Task: estimate the SevenNet-l3i5 (machine-learned potential) result for Mn3Fe4 (space group C2/m).
Answer: E_form 0.0 eV atom⁻¹

Task: estimate the PET-OMat-S+D3(BJ) (machine-learned potential) result for tetragonal GaAl4As2Sb3 (space group I-4m2).
Answer: E_form -0.1 eV atom⁻¹

Task: estimate the DFT-PBEsol result for monoclinic MnCoPtNi6 (space group Cm).
Answer: E_form 0.0 eV atom⁻¹

Q: What does DFT-PBEsol give for tetragonal RuPtNiAl3 (space group P4mm)?
A: The E_form is -0.8 eV atom⁻¹.